Simulation summary

r2SCAN on r2SCAN+rVV10 geometries run on freestanding anatase (I41/amd) TiO2 (001) slab with 3 cation layers, pristine surface (remark: not checked against measurements; these methods wrongly put other TiO2 phases below rutile) finished: energy above the bulk P42/mnm rutile phase = 653.1 meV per cation, E_bulk(parent crystal) − E_bulk(rutile, P42/mnm) = -42.5 meV per cation
B3LYP-D4/C-PCM run on second transition state in the aqueous cleavage of the Ge-Ge bond of Ge(OH)3-GeH3 (a cluster model of germanium) by F⁻, 3 further explicit waters, etchant at 1 mol/L, associative path; at this point: Ge-Ge breaks finished: Ge–Ge distance to the leaving group = 3.451 Å, magnitude of the imaginary wavenumber = 87 cm⁻¹
r²SCAN run on amorphous Ga-Zn mixed oxide with a molar Ga-to-Zn ratio of 1:2, Ga atom (neighbours O at 1.79, 1.83 and 1.88 Å; nearest metal Zn at 3.03 Å; 1.58 Å from the defect) with the most spin in its sphere at an O vacancy (charge +1; the missing O was bonded to 1 Ga and 3 Zn; nearest metals Ga at 1.6 Å, Zn at 2.0 Å, Zn at 2.2 Å, Zn at 2.3 Å and Zn at 3.2 Å) (remark: not checked against measurements; a learned potential made the glass; this method's Ga and In couplings were 30 to 70% too small in two measured radicals; the isotropic part lacks core polarization; this form is never the stable one in HSE06) finished: ⁶⁹Ga isotropic hyperfine coupling constant = 1654 MHz, principal hyperfine parameter A_ii(⁶⁹Ga), smallest by absolute value = 1582 MHz, gallium-69 principal hyperfine parameter A of intermediate magnitude = 1584 MHz, largest-magnitude principal value of the ⁶⁹Ga hyperfine tensor = 1797 MHz
scalar-relativistic PBE0 run on an isolated pair of neutral Co and Ta atoms, lowest electronic state found, relative to the separate atoms (remark: not checked against measurements) finished: E_int at R = 0.7 Å = 687.9 eV, E_int at R = 0.8 Å = 378.9 eV, E_int at R = 0.9 Å = 215.3 eV
r2SCAN+rVV10 run on InCl3 adsorbate on a clean bixbyite In2O3(111) slab, non-dissociative adsorption, θ = 0.56 nm⁻² finished: surface deformation energy = 0.43 eV, distortion energy of the adsorbate, E_dist,ads = 0.70 eV, adsorbate-slab interaction energy, excluding deformation energies = -3.92 eV, E_c^nl contribution to E_ads = -0.40 eV, change in zero-point vibrational energy on adsorption = 0.02 eV, largest harmonic wavenumber of the adsorbed species = 384 cm⁻¹
r2SCAN+rVV10 run on amorphous Si3N4 with 4.3 NH2 and 4.3 NH per nm², reaction N-H* + SiCl4 → N-SiCl3* + HCl, 1.16 nm² cell (remark: this method missed its lab check on barriers; includes a surface proton's move; its edge-sharing tetrahedra may be unusually reactive; one patch of a glass that a learned potential made; the slab has a lower form) finished: surface reaction barrier starting from the adsorbed state = 0.69 eV
r2SCAN+rVV10 run on amorphous SiBCN with 8% H (modelled as Si28B24N54C8H10), one He atom, at one cell's lowest site, centred 2.6 Å from the nearest atom of the undisturbed glass, closest contact He to H 2.60 Å, at rest (remark: the glass is a bond-switching model) finished: QTAIM charge of He = -0.02 e, maximum displacement magnitude among the glass matrix atoms = 0.01 Å, ΔE_strain of the amorphous host = 0.00 eV
PBEsol (partly with r2SCAN force constants) + T-matrix and Boltzmann transport run on wurtzite BeO in P63mc, Cr on Be's site, charge -1, 5 unpaired electrons, no free-carrier scattering, 1e20 defects/cm³ (remark: the same calculation in r2SCAN missed its lab check on dopants that give free carriers; leaves out scattering by the defect's spin or reorientation) finished: average phonon-defect relaxation rate 1/τ at 3 THz, mass mismatch only = 1.8 ns⁻¹, average phonon-defect relaxation rate 1/τ at 4 THz, mass mismatch only = 8.3 ns⁻¹, average phonon-defect relaxation rate 1/τ at 6 THz, mass mismatch only = 160 ns⁻¹, average phonon-defect relaxation rate 1/τ at 8 THz, mass mismatch only = 140 ns⁻¹, average phonon-defect relaxation rate 1/τ at 12 THz, mass mismatch only = 57 ns⁻¹, average phonon-defect relaxation rate 1/τ at 16 THz, mass mismatch only = 78 ns⁻¹
GGA-PBEsol run on cubic zinc-blende GaN with 4.17% of the cations substituted by Sc, stress-free, Ga46Sc2N48 SQS supercell, one configuration finished: lattice parameter a = 4.513 Å
PBEsol ΔSCF on r2SCAN+rVV10 geometries run on bare Co(0001) surface, surface Co atom (bonded to 9 Co, and to 2 C of the adsorbate; 0.1 Å above the adsorbate-free surface's top heavy atom) beside the adsorbed product of the step aniline → NHPh* + H* (aniline dissociates at a bond to H), θ = 1.19 nm⁻² (remark: its lab check passed, but had no case like this; its calibration, in a metal, may not carry over; the product may have lower forms; about the mean of a spin-split line) finished: Co 2p3/2 BE (vs. E_F, one-point calibration to experiment) = 778.24 eV
RPBE ΔSCF on r2SCAN+rVV10 geometries run on clean, distorted cubic TaN(100) surface, C atom (bonded to O and Mo; one of 4 alike) of intact adsorbed Mo(CO)6, θ = 0.65 nm⁻² (remark: not checked against measurements; the thin slab distorts; the surface is metastable, as it has a lower form; the slab is probably too thin, so it may be 0.4 eV off) finished: C 1s core-level shift (work function of the adsorbate-free surface added) with respect to C bound to O and Mo in gaseous molybdenum hexacarbonyl = -3.88 eV
rev-vdW-DF2//r2SCAN+rVV10 run on atomic O adsorbed on fluorinated rutile GeO2(110), with 5.6 terminal F and 5.6 bridging F per nm², coverage 0.93 per nm² (remark: not checked against measurements; depends on the slab's thickness) finished: adsorbate binding energy E_b (more negative = stronger binding) = -0.63 eV, binding energy relative to ½ O2 (negative = more stable than ½ O2) = 2.45 eV
transition-state theory on ωB97M-V run on gas-phase reaction Cu(thd)2 + HF → CuF(thd) + Hthd, thd: 2,2,6,6-tetramethyl-3,5-heptanedionato (remark: not checked against measurements; the saddle lies below the separated products; the barrier from the reactants' complex may be much higher) finished: common logarithm of the pseudo-unimolecular rate constant in s⁻¹ at 200 °C with the co-reactant at 100 Pa = 1.9, common logarithm of the pseudo-unimolecular rate constant in s⁻¹ at 300 °C with the co-reactant at 100 Pa = 2.1, common logarithm of the pseudo-unimolecular rate constant in s⁻¹ at 400 °C with the co-reactant at 100 Pa = 2.3
PBEsol ΔSCF on r2SCAN+rVV10 geometries run on bare W(110) surface, W atom (in Cl3W; bonded to 3 Cl, and to 3 W of the surface) of reacted WCl5 (split into Cl3W (on W) and 2 × Cl (on W)), θ = 0.88 nm⁻² (remark: its lab check passed, but had no case like this; other products may be lower; less sure for a transition metal in a compound) finished: W 4f7/2 BE (vs. E_F, one-point calibration to experiment) = 31.41 eV, W 4f7/2 relative binding energy (substrate line set to zero) = 0.02 eV
r2SCAN+rVV10 run on pristine Cu(111), reaction MoCl5 → MoCl4* + Cl* at a full inhibitor layer of acetic acid (bound by AcOH → C2H3O2* + ½ H2; 6.7 per nm²), less one molecule per cell,, simulation cell cross-section 1.48 nm² (remark: the inhibitors move aside, over an unknown barrier) finished: net Bader charge of the reacting Cu atom at the TS = 0.18 e, net Bader charge of the reacting Mo atom at the TS = 1.90 e, net Bader charge of the reacting Cl atom at the TS = -0.56 e
r²SCAN run on substitutional P at the Al site of the Σ5 (310)[001] symmetric tilt grain boundary in CsCl-type RuAl, Γ = 1/0.84 atoms/nm² (remark: not checked against measurements) finished: E_seg at the most stable segregation site, relative to a substitutional site in bulk RuAl (negative if bound) = -0.61 eV
HSE06 run on AlN, Ge at the N position (Ge(N)), charge 0, spin 1/2, about C1 symmetry, nucleus: Ge with 4 Al at 2.24 to 2.28 Å, part of the defect and with the most spin finished: germanium-73 quadrupole coupling constant (QCC) = -134 MHz, quadrupolar asymmetry parameter η_Q = 0.11, spin density integrated over the atom's Voronoi cell = 0.456 electrons, atomic s spin population ρ_s (PAW sphere) = 0.004 electrons, p contribution to the site's PAW-sphere spin magnetisation = 0.315 electrons, d-orbital spin population in the atom's PAW sphere = 0.003 electrons
scalar-relativistic CCSD(T) run on free pair of neutral potassium and lead atoms, pair energy minus the sum of the isolated-atom energies, lowest state found (remark: not checked against measurements; less sure, as one determinant describes the pair poorly) finished: E_int at R = 0.5 Å = 2178.1 eV
r2SCAN ΔSCF on r2SCAN+rVV10 geometries run on α-cristobalite SiO2(101) with 4.9 single silanols per nm², Sn atom (in C4H13N2OSn; bonded to O and 2 N, and to O of the surface) of the adsorbed product of the step O-Sn(NMe2)3* + H2O → O-Sn(NMe2)2(OH)* + HNMe2 (earlier: Sn(NMe2)4 binds at O-H and loses NMe2 as HNMe2), coverage 0.61 per nm² (remark: its lab check passed, but had no case like this; its calibration, in a metal, may not carry over; the product may have lower forms) finished: E_B(Sn 3d5/2) (adsorbate-free surface E_vac = 0, calibrated to one experimental line) = 492.81 eV
r²SCAN run on monoclinic HfO2 in P21/c, #14, F–vacancy defect pair (F(O)–V(O)), charge-state-specific ground-state geometry (remark: the pair may not be bound; not checked against measurements) finished: lowest eigenvalue of the elastic dipole tensor in charge state +3, with the Fermi level at the VBM (positive for lattice expansion) = -5.3 eV, intermediate principal value of the force dipole tensor (elastic dipole, positive for dilation of the crystal) in the +3 charge state, E_F at the valence band top = 4.8 eV, P_1 in the +3 charge state for E_F = E_v (elastic dipole principal values ordered P_1 ≥ P_2 ≥ P_3, positive for dilatation of the crystal) = 7.7 eV
HSE06 run on (110) silicon with a SiO2 overlayer, Si dangling bond (backed by three Si, a centre of the Pb family) near the interface, 0.7 Å into the Si from interface 2, total charge 0, reaction: Si• + H2O → Si-OH + H (remark: one path at one site in one model; the bonds that change differ from those named; the released atom ends up bonded, not free; the products have a lower arrangement; not checked against measurements) finished: backward barrier = 0.56 eV
HSE06 run on monoclinic ZrO2 in P21/c, N on O's site next to a vacancy of O, charge 0, spin 1/2, on the O site with 4 Zr at a mean 2.21 Å and the O site with 3 Zr at a mean 2.09 Å, about C1 symmetry, nucleus: Zr with 5 O at 2.09 to 2.18 Å and 1 N at 2.12 Å, 4.14 Å from the atom with the most spin (remark: hardly checked against measurements for such a metal; much of the isotropic part may be the PAW potential's error; the isotropic part is numerically unsure by about 3 MHz; the orbital term is left out, and may be large; the isotropic part lacks core polarization) finished: ⁹¹Zr principal hyperfine coupling constant of smallest magnitude = -22.0 MHz, ⁹¹Zr principal hyperfine coupling constant of intermediate magnitude = -28.0 MHz, ⁹¹Zr principal hyperfine coupling constant of largest magnitude = -45.9 MHz
HSE06 on r2SCAN geometries (VASP) run on Si in P63/mmc, C on Si's site at the I3 (T2) stacking fault on (0001), charge 0 (remark: not checked against measurements) finished: segregation energy at the site closest to the fault plane (negative = bound) = -0.017 eV, segregation energy at the lowest-energy site near the fault (negative = bound) = -0.045 eV
ωB97M-V/SMD//B3LYP-D4 with no outer waters run on 1e⁻/1H⁺ reduction of [VOF(OH)(H2O)3]⁺(aq) to [VOF(H2O)4]⁺(aq) (remark: this method missed its lab check; the method's mean absolute error on like measurements is 0.49 V) finished: standard potential E° vs. SHE = 1.47 V
r2SCAN+rVV10 run on C2H4 adsorbed on monolayer MoS2 (freestanding), non-dissociative adsorption, θ = 0.72 nm⁻² (remark: not checked against measurements) finished: adsorbate binding energy E_b (more negative = stronger binding) = -0.19 eV
GGA-PBEsol run on N at the Σ9 (221)[1-10] symmetric tilt grain boundary in fcc Ir, 1.13 solute atoms per nm² (remark: the same calculation in r2SCAN missed its lab check) finished: minimum segregation energy over all sites, relative to the most stable bulk Ir site (negative if bound) = -1.39 eV
r²SCAN run on calcium- and hafnium-codoped wurtzite AlN, with 16.7% and 16.7% of cation sites occupied, respectively, film orientation (0001), 0% biaxial strain, Al32Ca8Hf8N48 simulation cell, one quasi-random structure (remark: not checked against measurements) finished: piezoelectrically stiffened longitudinal sound velocity along the c axis = 7.26 km s⁻¹
PBE0-D3(BJ)//ωB97X-D3(BJ) run on the gas-phase ion-pair formation e⁻ + CoHF → CoF⁺ + H⁻ + e⁻ (remark: not checked against measurements) finished: thermochemical threshold at 0 K = 10.94 eV
scalar-relativistic r2SCAN run on free pair of neutral magnesium and rubidium atoms, unrestricted formalism, lowest electronic state obtained finished: total spin squared ⟨S²⟩ at an interatomic distance of 0.2 Å = 0.75, total spin squared ⟨S²⟩ at an interatomic distance of 0.25 Å = 0.75, total spin squared ⟨S²⟩ at an interatomic distance of 0.3 Å = 0.75, total spin squared ⟨S²⟩ at an interatomic distance of 0.35 Å = 0.75, total spin squared ⟨S²⟩ at an interatomic distance of 0.4 Å = 0.75, total spin squared ⟨S²⟩ at an interatomic distance of 0.45 Å = 0.75
r²SCAN run on InGaZnO4 in the amorphous state, O atom (bonded to 1 In and 3 Zn; 3.25 Å from the defect) at interstitial H (charge -1; as H on metal; nearest metals Ga at 1.7 Å, Zn at 1.7 Å, Zn at 2.8 Å, Ga at 3.1 Å and Zn at 3.2 Å) (remark: not checked against measurements; a learned potential made the glass; usually not the lowest form at this charge; without the cell's charged background, about 0.2 eV higher per unit of positive charge; with the core hole its sign may differ) finished: ΔE_B(O 1s, initial state) with respect to the pristine-film O average = -0.41 eV, initial-state O 1s core-level binding energy shift relative to the same atom in the defect-free structure = 0.26 eV
harmonic transition-state theory on RPBE//rev-vdW-DF2 run on Rh(PF3)4(ads) → Rh(PF3)3(ads) + PF3(ads) on RhSi(011) with Si termination, MnP structure type, axes b < a < c (remark: no saddle, as the path falls straight to the products) finished: log10 of the forward rate constant in s⁻¹ at 200 °C = 12.7, log10 of the forward rate constant in s⁻¹ at 300 °C = 12.7, log10 of the forward rate constant in s⁻¹ at 400 °C = 12.7, base-10 logarithm of the per-site reverse rate constant in s⁻¹ at 300 °C and unit coverages = -8.8
r²SCAN run on Σ9 (221)[1-10] symmetric tilt grain boundary in fluorite NiSi2 finished: radius of the largest sphere that contains no nucleus = 2.54 Å